Simulation summary

optB88-vdW run on Cu3SbS4 [P-43m, #215] finished: formation energy = -0.33 eV/atom; vs experiment: Cu3SbS4 (I-42m): formation enthalpy -200 kJ/mol (298 K, EMF)
CHGNet 0.3.0 (machine-learned potential) run on TaNb2Cr2Mo [Cmmm, #65], (010) biaxial strain, ε = -2.4% finished: volume = 15.5 Å³/atom